DFT results

Ga8TeSe4S3 [P3m1, no. 156], biaxially strained by -1.6% in the (0001) plane | HSE06+D3 | calculated bandgap energy: 0.9 eV
BaSrCrSnO6 [F-43m] | LDA+U | calculated bandgap energy: 0.0 eV